Computed values

orthorhombic HgAlSbTe [Pmm2, orthorhombic] by HSE06 with spin-orbit coupling → fraction of the CBM spin texture along a single axis (HSE06) 89 %, HSE06 spin-splitting energy ΔE at the CBM 8 meV, Eg (HSE06+SOC) 0.38 eV, single-axis spin fraction at the valence band edge in HSE06 91 %, VB-edge spin splitting Δv from HSE06 12 meV, VBM k-linear spin-splitting strength (HSE06+SOC) 1.25 eV Å
Sr2CaGa8 [Immm] by r2SCAN meta-GGA → net magnetization 0.00 μ_B/atom
AgCuHgGeTe4 [I-4], (123) surface by r2SCAN+rVV10 → surface energy 0.46 J/m^2
tetragonal CaHgTi2O6 [I-42m, tetragonal] by DD-r2SCANH with spin-orbit coupling → lowest direct band-to-band transition energy minus band gap in DD-r2SCANH 0.11 eV